First-principles data

surface reaction HCOOH* → HCOO* + H* over Ir(111) in the presence of 1.9 adsorbed acac groups per nm², 1.61 nm² cell, acac: acetylacetonate / optB88-vdW//rev-vdW-DF2 (remark: the same calculation in rev-vdW-DF2 missed its lab check on clean surfaces' barriers) / activation energy from the adsorbed reactant: 0.36 eV / activation barrier for the back reaction starting from separately adsorbed products: 1.01 eV
the reaction Mo(CH2CHCHCH2)3* → Mo(CH2CHCHCH2)2(CH2CHCHCH)* + H* on Mo(110) precovered with 1.7 CH2CHCHCH2 per nm², 1.75 nm² cell / r2SCAN+rVV10//rev-vdW-DF2 (remark: the same calculation in rev-vdW-DF2 missed its lab check on clean surfaces' barriers) / activation energy from the adsorbed reactant: 0.19 eV
the reaction RuCp2* → Ru(cyclo[CCHCHCHCH])(Cp)* + H* on Ru(10-15) precovered with 11.8 H per nm², 1.69 nm² cell / r2SCAN+rVV10//rev-vdW-DF2 (remark: the same calculation in rev-vdW-DF2 missed its lab check on clean surfaces' barriers; an adsorbate's ring lies on the surface, and has nearly left its metal) / activation energy from the adsorbed reactant: 0.49 eV
cyclo[CH2CHCHCHCHCH]* → C6H6* + H* on Rh(100) / optB88-vdW//rev-vdW-DF2 (remark: the same calculation in rev-vdW-DF2 missed its lab check; the saddle is mainly another motion than the bond's breaking) / activation energy from the adsorbed reactant: 0.28 eV